DFT results

formula & case & functional & remark & result \\
\hline
a-SiO2 with a surface OH coverage of 4.1 per nm² & reaction O-H* + Hf(NMe2)4 → O-Hf(NMe2)3* + HNMe2 (Hf(NMe2)4 = tetrakis(dimethylamido)hafnium) at a full inhibitor layer of pivalic acid (bound by tBuCOOH + OH* → C5H9O2* + H2O; 2.8 per nm²), less one molecule per cell,, 1.45 nm² supercell & HSE06-D3(BJ)//r2SCAN+rVV10 & not checked against measurements; from a constrained structure, not a true saddle; one patch of a glass that a learned potential made; the slab has a lower form; the true top may be higher & saddle-point energy relative to the isolated reactants -0.59 eV; activation barrier from the adsorbed state 0.42 eV \\
clean tungsten (110) surface & reaction Mo(PhEt)2 → C16H19Mo* + H* (by C-H scission; Mo(PhEt)2 = bis(ethylbenzene)molybdenum) at a full inhibitor layer of acetic acid (bound by AcOH → C2H3O2* + ½ H2; 7.4 per nm²), 1.48 nm² supercell & r2SCAN+rVV10 & not checked against measurements; a structure isn't fully relaxed; from a constrained structure, not a true saddle; the inhibitors move aside, over an unknown barrier & saddle-point energy relative to the isolated reactants 4.38 eV; activation barrier from the adsorbed state 5.15 eV; ΔE_TS, inhibited minus uninhibited surface, each at its best site 8.29 eV \\
Si28B6P4O75 model of BPSG with three B and two P for every 14 Si & reaction B-O + H2O → B-OH + H-O of one molecule with one B-O bond, single site picked for low TS energy, d(B–O) = 1.36 Å, attacked B coordination 3 O, leaving O coordination 1 B + 1 Si, ∠B–O–Si = 160° & r2SCAN+rVV10 & barely checked against measurements; the glass is a bond-switching model; probably about 0.2 eV too low, to judge by coupled cluster on molecules & transition state energy E_TS (referenced to the free gas and pristine glass) 0.24 eV; E_TS − E(lowest state of the molecule beside the bond) 0.82 eV \\
a-HfO2 with a surface OH coverage of 6.7 per nm² & reaction O-H* + HfCl4 → O-HfCl3* + HCl at a full inhibitor layer of ethanol (bound by EtOH + OH* → C2H5O* + H2O; 5.9 per nm²), less one molecule per cell,, 1.19 nm² supercell & HSE06-D3(BJ)//r2SCAN+rVV10 & not checked against measurements; one patch of a glass that a learned potential made & saddle-point energy relative to the isolated reactants 0.25 eV; activation barrier from the adsorbed state 1.07 eV; ΔE_TS, inhibited minus uninhibited surface, each at its best site 2.02 eV; reaction energy from the separated reactants to the adsorbed products 0.19 eV; ΔE_r for non-interacting reactants going to non-interacting products 0.34 eV \\
NH2/NH3-terminated AlN(0001), with NH2 on 3/4 and NH3 on 1/4 of the topmost Al atoms & reaction NH2* + butanal → N=C4H8* + H2O, 1.00 nm² supercell & ωB97M-V//r2SCAN+rVV10 & r2SCAN+rVV10 missed its lab check on barriers; a higher saddle may lie on the way; a lower path may exist; other bonds change too; the polar slab has an unscreened field & saddle-point energy relative to the isolated reactants 1.70 eV \\
amorphous Al2O3 with 7.2 OH per nm² & reaction O-[C2H6ClSi]* + MoCl5 → O-MoCl4* + [C2H6ClSi]Cl at a full inhibitor layer of dichlorodimethylsilane (bound by SiMe2Cl2 + H* → SiC2H6Cl* + HCl; 3.6 per nm²), 1.11 nm² cell & r2SCAN+rVV10 & not checked against measurements; from a constrained structure, not a true saddle; one patch of a glass that a learned potential made; the slab has a lower form & saddle-point energy relative to the isolated reactants 2.98 eV; activation barrier from the adsorbed state 3.49 eV \\
amorphous Si3N4 with 4.3 NH2 and 4.3 NH per 100 Å² of surface & reaction [C5H7O2]* + Hf(NMe2)4 → NMe2* + [C5H7O2]Hf(NMe2)3 (Hf(NMe2)4 = tetrakis(dimethylamido)hafnium) at a full inhibitor layer of acetylacetone (enol) (bound by Hacac + NH2* → C5H7O2* + NH3; 3.4 per nm²), 1.16 nm² supercell & HSE06-D3(BJ)//r2SCAN+rVV10 & not checked against measurements; from a constrained structure, not a true saddle; its edge-sharing tetrahedra may be unusually reactive; one patch of a glass that a learned potential made; other bonds change too; the slab has a lower form & saddle-point energy relative to the isolated reactants 4.96 eV; activation barrier from the adsorbed state 5.89 eV \\
TiN(100) (clean surface) & reaction [C6H4N3]* + MoO2Cl2 → Cl* + [C6H4N3]MoO2Cl* at a full inhibitor layer of benzotriazole (bound by benzotriazole → C6H4N3* + ½ H2; 5.0 per nm²), less one molecule per cell,, 1.78 nm² supercell & rev-vdW-DF2//r2SCAN+rVV10 & not checked against measurements; an unconfirmed saddle & saddle-point energy relative to the isolated reactants 1.41 eV \\
clean ruthenium (0001) surface & reaction MoO2Cl2 → MoO2Cl2* (between the inhibitors) at a full inhibitor layer of bis(dimethylamino)dimethylsilane (bound by SiMe2(NMe2)2 → SiC6H17N2* + ½ H2; 1.9 per nm²), 1.57 nm² supercell & rev-vdW-DF2//r2SCAN+rVV10 & not checked against measurements; the inhibitors move aside, over an unknown barrier; the top may be a constrained point on the way into the layer & saddle-point energy relative to the isolated reactants -0.65 eV \\
organosilicate glass (SiCOH) with two methyl groups to three Si (modelled as Si27C18O45H54) & reaction Si-O + H2 → Si-H + H-O of one molecule with one Si-O bond, at one 1.64 Å bond picked as typical, with the attacked Si bonded to 3 O and 1 C, and the leaving O to 2 Si at an angle of 138° to the bond & r2SCAN on r2SCAN+rVV10 geometries & barely checked against measurements; the glass is a bond-switching model; probably about 0.2 eV too low, to judge by coupled cluster on molecules & transition state energy E_TS (referenced to the free gas and pristine glass) 2.82 eV; E_TS − E(lowest state of the molecule beside the bond) 2.81 eV \\
OSG network (SiCOH) of composition Si32C16O48H32 whose bridging units are 25% CH2 & reaction Si-C + HF → Si-F + H-C of one molecule with one Si-C bond, minimum encountered when sampling such bonds & rev-vdW-DF2 on r2SCAN+rVV10 geometries & barely checked against measurements; the glass is a bond-switching model; probably about 0.2 eV too low, to judge by coupled cluster on molecules & transition state energy E_TS (referenced to the free gas and pristine glass) 1.13 eV \\
clean cobalt (0001) surface & reaction CoCp2 → Co(C5H5)* + C5H5* (CoCp2 = bis(cyclopentadienyl)cobalt) at a full inhibitor layer of acetylacetone (enol) (bound by Hacac → C5H7O2* + ½ H2; 2.7 per nm²), 1.47 nm² supercell & r2SCAN+rVV10 & not checked against measurements; a structure isn't fully relaxed; a surface atom is drawn up, over an unknown barrier; from a constrained structure, not a true saddle; the inhibitors move aside, over an unknown barrier & saddle-point energy relative to the isolated reactants 4.06 eV; activation barrier from the adsorbed state 4.68 eV; ΔE_TS, inhibited minus uninhibited surface, each at its best site 5.24 eV \\
clean copper (111) surface & reaction Hf(NMe2)4 → Hf(NMe2)3* + NMe2* (Hf(NMe2)4 = tetrakis(dimethylamido)hafnium) at a full inhibitor layer of butanethiol (bound by BuSH → C4H9S* + ½ H2; 6.1 per nm²), less one molecule per cell,, 1.48 nm² supercell & rev-vdW-DF2//r2SCAN+rVV10 & not checked against measurements; a surface atom is drawn up, over an unknown barrier; from a constrained structure, not a true saddle; its electronic state is in doubt & saddle-point energy relative to the isolated reactants 3.61 eV; activation barrier from the adsorbed state 4.20 eV \\
bare Mo(110) & reaction Mo(NtBu)2(NMe2)2 → Mo(NtBu)(NMe2)2* + NtBu* (Mo(NtBu)2(NMe2)2 = bis(tert-butylimido)bis(dimethylamido)molybdenum) at a full inhibitor layer of acetylacetone (enol) (bound by Hacac → C5H7O2* + ½ H2; 3.3 per nm²), less one molecule per cell,, 1.54 nm² cell & r2SCAN+rVV10 & not checked against measurements; from a constrained structure, not a true saddle; its electronic state is in doubt & saddle-point energy relative to the isolated reactants 3.65 eV; activation barrier from the adsorbed state 4.61 eV; ΔE_TS, inhibited minus uninhibited surface, each at its best site 8.48 eV \\